| crystal | case | method | remark | result |
|---|---|---|---|---|
| non-crystalline In–Ga–Zn oxide with [In]:[Ga]:[Zn] = 1:3:2 | Ga atom (bonded to 5 O at 1.88 to 2.09 Å), pristine, quenched model 6 | LAK on r2SCAN geometries | such values missed their lab check; a learned potential made the glass | ⁷¹Ga quadrupole coupling constant (C_Q) -13.7 MHz |
| Ga<sub>2</sub>O<sub>3</sub> (amorphous) | Ga atom (bonded to 4 O at 1.80 to 1.90 Å) (the higher in coupling of 2 such), pristine, quenched model 8 | LAK on r2SCAN geometries | such values missed their lab check; a learned potential made the glass | ⁷¹Ga quadrupole coupling constant (C_Q) 19.2 MHz |
| amorphous ternary oxide containing gallium and zinc in a mole ratio of 5 to 1 | Ga atom (bonded to 5 O; 3.04 Å from the defect) at an O vacancy holding two H (charge +2; as one H on metal and a hydroxyl; the missing O was bonded to 3 Ga; nearest metals Ga at 1.6 Å, Ga at 2.6 Å, Ga at 3.0 Å, Ga at 3.3 Å and Ga at 3.3 Å) | HSE06 on r2SCAN geometries | such values missed their lab check; a learned potential made the glass | ⁷¹Ga quadrupole coupling constant (C_Q) -16.1 MHz |
| non-crystalline In–Ga–Zn oxide with [In]:[Ga]:[Zn] = 2:3:1 | Ga atom (bonded to 5 O; 3.62 Å from the defect) at an O vacancy holding one H (charge -1; as H on metal; the missing O was bonded to 1 In, 1 Ga and 1 Zn; nearest metals In at 1.8 Å, Zn at 2.1 Å, Ga at 2.3 Å, In at 3.2 Å and In at 3.3 Å) | LAK on r2SCAN geometries | such values missed their lab check; a learned potential made the glass; it may ionize in a larger cell; metals trap two of the electrons, and in HSE06 such forms are almost never as stable as charge +1; includes a lasting rearrangement of the glass | ⁷¹Ga quadrupole coupling constant (C_Q) 22.7 MHz |
| amorphous In-Ga oxide (In:Ga = 2:1) | Ga atom (bonded to 5 O at 1.91 to 2.03 Å), defect-free, quenched sample 4 | r2SCAN with semicore states | such values missed their lab check; a learned potential made the glass | ⁷¹Ga quadrupole coupling constant (C_Q) 13.5 MHz |
| amorphous In-Ga oxide (In:Ga = 1:2) | Ga atom (bonded to 5 O; 3.30 Å from the defect) at an O vacancy with one H 3.6 Å away (charge -1; as H on metal; the missing O was bonded to 1 In and 2 Ga; the metals nearest to the vacant site are In at 1.5 Å, Ga at 1.7 Å, In at 2.5 Å, Ga at 3.0 Å and Ga at 3.3 Å) | r²SCAN | such values missed their lab check; a learned potential made the glass; metals trap two of the electrons, and in HSE06 such forms are almost never as stable as charge +1 | ⁷¹Ga quadrupole coupling constant (C_Q) 9.1 MHz; electric-field-gradient (EFG) asymmetry η 0.29 |
| amorphous In-Ga oxide (In:Ga = 1:5) | Ga atom (bonded to 4 O; 3.43 Å from the defect) at interstitial H (charge +1; as a hydroxyl; nearest metals Ga at 2.3 Å, Ga at 2.6 Å, Ga at 2.8 Å, Ga at 2.8 Å and Ga at 2.8 Å) | LAK on r2SCAN geometries | such values missed their lab check; a learned potential made the glass | ⁷¹Ga quadrupole coupling constant (C_Q) 12.9 MHz |
| non-crystalline In–Ga–Zn oxide with [In]:[Ga]:[Zn] = 2:1:1 | Ga atom (with a share of the trapped electrons; neighbours O at 1.86, 1.91 and 1.91 Å; nearest metal Ga at 2.41 Å; 1.0 Å from the defect) at an O vacancy with one H 2.2 Å away (charge -1; as H on metal; the missing O was bonded to 1 In and 2 Ga; the metals nearest to the vacant site are Ga at 1.0 Å, Ga at 1.8 Å, In at 2.7 Å, In at 3.0 Å and Zn at 3.4 Å) | LAK on r2SCAN geometries | such values missed their lab check; a learned potential made the glass; metals trap two of the electrons, and in HSE06 such forms are almost never as stable as charge +1; the sign means little, as η is near 1 | ⁷¹Ga quadrupole coupling constant (C_Q) -27.8 MHz; electric-field-gradient (EFG) asymmetry η 0.96 |
| amorphous Ga-Zn oxide (Ga:Zn = 1:1) | Ga atom (bonded to 5 O; 3.26 Å from the defect) at interstitial H (charge -1; as H on metal; nearest metals Zn at 1.7 Å, Zn at 1.7 Å, Zn at 3.2 Å, Ga at 3.3 Å and Ga at 3.3 Å) | LAK on r2SCAN geometries | such values missed their lab check; a learned potential made the glass; usually not the lowest form at this charge | ⁷¹Ga quadrupole coupling constant (C_Q) -13.7 MHz |
| non-crystalline In–Ga–Zn oxide with [In]:[Ga]:[Zn] = 3:2:1 | Ga atom (bonded to 4 O; 3.40 Å from the defect) at an O vacancy holding two H (charge +2; as one H on metal and a hydroxyl; the missing O was bonded to 2 In and 1 Ga; nearest metals In at 2.0 Å, In at 2.1 Å, Ga at 2.8 Å, Ga at 3.0 Å and Ga at 3.4 Å) | r²SCAN | such values missed their lab check; a learned potential made the glass | ⁷¹Ga quadrupole coupling constant (C_Q) 20.1 MHz; electric-field-gradient (EFG) asymmetry η 0.84 |
| amorphous In-Ga-Zn oxide (In:Ga:Zn = 1:2:1) | Ga atom (bonded to 4 O at 1.82 to 1.85 Å), defect-free, quenched sample 7 | r2SCAN with semicore states | such values missed their lab check; a learned potential made the glass | ⁷¹Ga quadrupole coupling constant (C_Q) -12.3 MHz |
| amorphous ternary oxide containing indium and gallium in a mole ratio of 1 to 1 | Ga atom (bonded to 5 O; 2.92 Å from the defect) at interstitial H (charge -1; as H on metal; nearest metals In at 1.8 Å, Ga at 2.9 Å, Ga at 3.0 Å, Ga at 3.2 Å and Ga at 3.3 Å) | LAK on r2SCAN geometries | such values missed their lab check; a learned potential made the glass; usually not the lowest form at this charge | ⁷¹Ga quadrupole coupling constant (C_Q) 17.3 MHz |
| amorphous In-Ga-Zn oxide (In:Ga:Zn = 1:4:1) | Ga atom (bonded to 4 O; 3.56 Å from the defect) at an O vacancy holding one H (charge -1; as H on metal; the missing O was bonded to 3 Ga; nearest metals Ga at 1.7 Å, Ga at 1.7 Å, Ga at 1.7 Å, Ga at 3.5 Å and Ga at 3.7 Å) | r²SCAN | such values missed their lab check; a learned potential made the glass; metals trap two of the electrons, and in HSE06 such forms are almost never as stable as charge +1 | ⁷¹Ga quadrupole coupling constant (C_Q) -16.4 MHz; electric-field-gradient (EFG) asymmetry η 0.56 |
| amorphous ternary oxide containing gallium and zinc in a mole ratio of 2 to 1 | Ga atom (bonded to 5 O; to 4 O without the defect; 3.34 Å from the defect) at an O vacancy (charge 0; the missing O was bonded to 2 Ga and 1 Zn; nearest metals Zn at 1.5 Å, Ga at 1.6 Å, Ga at 1.8 Å, Ga at 3.1 Å and Ga at 3.3 Å) | HSE06 on r2SCAN geometries | such values missed their lab check; a learned potential made the glass | ⁷¹Ga quadrupole coupling constant (C_Q) -14.5 MHz |
| non-crystalline In–Ga–Zn oxide with [In]:[Ga]:[Zn] = 4:1:1 | Ga atom (bonded to 4 O at 1.82 to 1.87 Å) (the 3rd highest in coupling of 3 such), pristine, quenched model 5 | LAK on r2SCAN geometries | such values missed their lab check; a learned potential made the glass | ⁷¹Ga quadrupole coupling constant (C_Q) -14.9 MHz |
| non-crystalline In–Ga–Zn oxide with [In]:[Ga]:[Zn] = 1:3:6 | Ga atom (bonded to 4 O at 1.80 to 1.93 Å), pristine, quenched model 6 | LAK on r2SCAN geometries | such values missed their lab check; a learned potential made the glass | ⁷¹Ga quadrupole coupling constant (C_Q) -21.2 MHz |
| amorphous ternary oxide containing gallium and zinc in a mole ratio of 1 to 5 | Ga atom (bonded to 4 O; 2.49 Å from the defect) at an O vacancy holding two H (charge +2; as one H on metal and a hydroxyl; the missing O was bonded to 4 Zn; nearest metals Zn at 1.9 Å, Zn at 2.0 Å, Zn at 2.4 Å, Zn at 2.7 Å and Zn at 3.5 Å) | HSE06 on r2SCAN geometries | such values missed their lab check; a learned potential made the glass; the sign means little, as η is near 1 | ⁷¹Ga quadrupole coupling constant (C_Q) 15.1 MHz |
| amorphous In-Ga-Zn oxide (In:Ga:Zn = 1:1:2) | Ga atom (bonded to 4 O at 1.80 to 1.89 Å) (the 2nd highest in coupling of 3 such), defect-free, quenched sample 8 | LAK on r2SCAN geometries | such values missed their lab check; a learned potential made the glass | ⁷¹Ga quadrupole coupling constant (C_Q) -9.0 MHz |
| InGaZnO<sub>4</sub> (amorphous) | Ga atom (bonded to 4 O; 3.91 Å from the defect) at an O vacancy holding one H (charge -1; as H on metal; the missing O was bonded to 1 In, 2 Ga and 1 Zn; nearest metals Zn at 1.9 Å, Ga at 1.9 Å, In at 2.5 Å, Ga at 2.9 Å and Ga at 3.1 Å) | LAK on r2SCAN geometries | such values missed their lab check; a learned potential made the glass; it may ionize in a larger cell; metals trap two of the electrons, and in HSE06 such forms are almost never as stable as charge +1; includes a lasting rearrangement of the glass | ⁷¹Ga quadrupole coupling constant (C_Q) 12.1 MHz |